First-principles data

gaseous Ru(C5Me5)(C6H9O) (C6H9O has SMILES C=C(C)C=C(C)[O-]), from the crystal with space group P212121, 4 formula units per primitive cell
functional: rev-vdW-DF2
dipole moment μ: 3.18 D
d$_{avg}$(Ru–O): 2.169 Å
d$_{avg}$(Ru–C): 2.186 Å

amorphous phase of InGaZnO$_4$ (270 K/ps quench), O atom (neighbours Zn at 1.90 Å (which has 5 O), Zn at 1.95 Å (4 O), Ga at 2.03 Å (6 O), In at 2.14 Å (6 O); 2.55 Å from the defect) at interstitial H (charge -1; as H on metal; nearest metals In at 1.8 Å, Zn at 2.0 Å, Zn at 2.5 Å, Ga at 3.2 Å and Zn at 3.2 Å)
functional: LAK on r2SCAN geometries
remark: such values missed their lab check; a learned potential made the glass; usually not the lowest form at this charge; includes a lasting rearrangement of the glass
¹⁷O quadrupole coupling constant (C_Q): -2.65 MHz
EFG asymmetry parameter η: 0.38